{"compound": "ScAu4", "space_group": "I4/m", "method": "PBEsol", "D(E) averaged from about 0.4 eV below to about 0.4 eV above EF [states/eV per atom]": 0.262, "shear modulus (VRH average) [GPa]": 51.50, "modulus of elasticity (Hill average) [GPa]": 139.2, "second-order elastic constant C11 [GPa]": 204.4, "second-order elastic constant C12 [GPa]": 128.4, "second-order elastic constant C13 [GPa]": 135.5}
{"compound": "AgAuZr2", "space_group": "I4/mmm, no. 139", "system": "Pt-on-Au substitution (Pt_{Au}), substituted fraction x = 1/8", "method": "HISS", "D(E) averaged from about 0.4 eV below to about 0.4 eV above EF [states/eV per atom]": 0.865}
{"compound": "SnCuRhMg", "space_group": "F-43m, no. 216", "system": "In-on-Sn substitution (In_{Sn}), x_In = 25%", "method": "SCAN", "remark": "doubtful: the cell isn't fully relaxed", "D(E) averaged from about 0.4 eV below to about 0.4 eV above EF [states/eV per atom]": 0.370}
{"compound": "WV3Ta2", "space_group": "R-3m, no. 166", "system": "neutral Ta on the vanadium site (Ta_{V}), 24-atom supercell", "method": "r2SCAN", "D(E) averaged from about 0.4 eV below to about 0.4 eV above EF [states/eV per atom]": 0.645}
{"compound": "Al2WTi3", "space_group": "P4/mmm, no. 123", "method": "PBEsol", "D(E) averaged from about 0.4 eV below to about 0.4 eV above EF [states/eV per atom]": 0.726}
{"compound": "Bi2Ag5MgSe8", "space_group": "P1, no. 1", "system": "small pair separation", "method": "HSE06", "D(E) averaged from about 0.4 eV below to about 0.4 eV above EF [states/eV per atom]": 0.324}
{"compound": "Ru3HfC", "space_group": "Pm-3m, no. 221", "system": "F-on-C substitution (F_{C}), substituted fraction x = 1/8", "method": "HSE03", "D(E) averaged from about 0.4 eV below to about 0.4 eV above EF [states/eV per atom]": 0.442}
{"compound": "SnNi2BaSb", "space_group": "P4/nmm, no. 129", "system": "neutral Sb vacancy (V_{Sb}), 30-atom supercell", "method": "r2SCAN", "D(E) averaged from about 0.4 eV below to about 0.4 eV above EF [states/eV per atom]": 0.585}
{"compound": "Ga2Au2Ba", "space_group": "P4/nmm, no. 129", "system": "In-on-Ga substitution (In_{Ga}) (4-fold site), substituted fraction x = 1/16", "method": "r2SCAN", "D(E) averaged from about 0.4 eV below to about 0.4 eV above EF [states/eV per atom]": 0.507}
{"compound": "L10 CuAu", "method": "HSE06", "D(E) averaged from about 0.4 eV below to about 0.4 eV above EF [states/eV per atom]": 0.211}
{"compound": "TaTi4C4", "space_group": "I4/m, no. 87", "method": "r²SCAN+SOC", "D(E) averaged from about 0.4 eV below to about 0.4 eV above EF [states/eV per atom]": 0.353}
{"compound": "D022 NbAl3", "space_group": "I4/mmm", "system": "In substituting for Al (site 2 of 2), 6.67% In", "method": "LDA", "D(E) averaged from about 0.4 eV below to about 0.4 eV above EF [states/eV per atom]": 0.190}
{"compound": "Ti4Ba3O9", "space_group": "R-3m, no. 166", "system": "neutral Ba vacancy (V_{Ba}) (9-fold site), 32-atom supercell", "method": "r2SCAN", "D(E) averaged from about 0.4 eV below to about 0.4 eV above EF [states/eV per atom]": 0.275, "spin polarization near EF [%]": 76.65, "net spin magnetisation per cell [Bohr magnetons]": 5.992, "largest on-site spin moment [Bohr magnetons]": 0.685}
{"compound": "Al4Pt2Mn", "space_group": "R-3m, no. 166", "system": "neutral native Al interstitial (Al_{i}), 28-atom supercell", "method": "PBEsol", "D(E) averaged from about 0.4 eV below to about 0.4 eV above EF [states/eV per atom]": 0.511, "spin polarization near EF [%]": -48.04, "net spin magnetisation per cell [Bohr magnetons]": 4.403, "largest on-site spin moment [Bohr magnetons]": 1.619}
{"compound": "Hf2GeSb", "space_group": "P63/mmc", "system": "Ga substituting for Ge, 1 in 8", "method": "r²SCAN+SOC", "D(E) averaged from about 0.4 eV below to about 0.4 eV above EF [states/eV per atom]": 0.442}
{"compound": "D011 nickel trialuminide", "system": "Ag-on-Ni substitution (Ag_{Ni}), substituted fraction x = 1/8", "method": "r2SCAN", "D(E) averaged from about 0.4 eV below to about 0.4 eV above EF [states/eV per atom]": 0.262}
{"compound": "Cr3Mo3W6C2N10", "space_group": "Cm, no. 8", "method": "HSE06", "D(E) averaged from about 0.4 eV below to about 0.4 eV above EF [states/eV per atom]": 0.346}
{"compound": "NiPt7", "space_group": "Fm-3m, no. 225", "method": "r²SCAN+rVV10", "D(E) averaged from about 0.4 eV below to about 0.4 eV above EF [states/eV per atom]": 1.254, "spin polarization near EF [%]": -28.87, "largest on-site spin moment [Bohr magnetons]": 1.119}
{"compound": "Zr2CuAs4", "space_group": "P-4m2", "system": "neutral As-on-Zr antisite, 28-atom cell", "method": "PBEsol", "D(E) averaged from about 0.4 eV below to about 0.4 eV above EF [states/eV per atom]": 0.279}
{"compound": "cadmium silicon diarsenide (CdSiAs2)", "space_group": "P-4m2, no. 115", "system": "neutral Cd vacancy (V_{Cd}), 32-atom supercell", "method": "optB86b-vdW", "D(E) averaged from about 0.4 eV below to about 0.4 eV above EF [states/eV per atom]": 0.270}
{"compound": "ScInAl", "space_group": "P-6m2", "method": "optB88-vdW", "D(E) averaged from about 0.4 eV below to about 0.4 eV above EF [states/eV per atom]": 0.460}
{"compound": "Y5Ge3", "space_group": "P6_3/mcm, no. 193", "system": "Ag-on-Ge substitution (Ag_{Ge}), substituted fraction x = 1/12", "method": "r2SCAN", "D(E) averaged from about 0.4 eV below to about 0.4 eV above EF [states/eV per atom]": 0.617}
{"compound": "Sc10Ge4N3", "space_group": "I4/mmm, no. 139", "system": "neutral N vacancy (V_{N}) (site 2 of 2), 34-atom supercell", "method": "PBEsol", "D(E) averaged from about 0.4 eV below to about 0.4 eV above EF [states/eV per atom]": 0.679}
{"compound": "ordered PtS0.6SeTe0.4", "space_group": "P3m1, no. 156", "system": "O-on-S substitution (O_{S}) (site 3 of 3), substituted fraction x = 1/9", "method": "r²SCAN+D3(BJ)", "D(E) averaged from about 0.4 eV below to about 0.4 eV above EF [states/eV per atom]": 0.219}
{"compound": "MnTi2Te6", "system": "isolated sheet", "method": "HLE17", "D(E) averaged from about 0.4 eV below to about 0.4 eV above EF [states/eV per atom]": 0.477, "spin polarization near EF [%]": 53.78, "largest on-site spin moment [Bohr magnetons]": 3.656}
{"compound": "Hf2Ti6C5", "space_group": "Cm", "system": "V substituting for Hf (4-fold site), 1 in 4", "method": "r²SCAN+SOC", "D(E) averaged from about 0.4 eV below to about 0.4 eV above EF [states/eV per atom]": 0.461}
{"compound": "Al9CuNiPt4", "space_group": "P1, no. 1", "method": "HSE06", "D(E) averaged from about 0.4 eV below to about 0.4 eV above EF [states/eV per atom]": 0.373}
{"compound": "InAgMg2Ba", "space_group": "I4mm, no. 107", "system": "Zn-on-Ag substitution (Zn_{Ag}), x_Zn = 20%", "method": "rVV10", "D(E) averaged from about 0.4 eV below to about 0.4 eV above EF [states/eV per atom]": 0.709}
{"compound": "Fe9Y2La", "space_group": "R-3m, no. 166", "system": "neutral Fe on the Y site (Fe_{Y}), 36-atom supercell", "method": "SCAN+rVV10", "D(E) averaged from about 0.4 eV below to about 0.4 eV above EF [states/eV per atom]": 0.793, "spin polarization near EF [%]": -57.40, "net spin magnetisation per cell [Bohr magnetons]": 62.7, "largest on-site spin moment [Bohr magnetons]": 3.062}
{"compound": "Mg2Ta2Ir3", "space_group": "R-3m", "method": "rev-vdW-DF2", "D(E) averaged from about 0.4 eV below to about 0.4 eV above EF [states/eV per atom]": 0.385}
{"compound": "Ca3Mg4Ge4", "space_group": "C2/m", "system": "neutral Mg vacancy, 33-atom cell", "method": "HSEsol", "D(E) averaged from about 0.4 eV below to about 0.4 eV above EF [states/eV per atom]": 0.175}
{"compound": "Fe6Si", "space_group": "R-3m, no. 166", "method": "PBEsol", "D(E) averaged from about 0.4 eV below to about 0.4 eV above EF [states/eV per atom]": 0.930, "spin polarization near EF [%]": 27.20, "largest on-site spin moment [Bohr magnetons]": 2.303}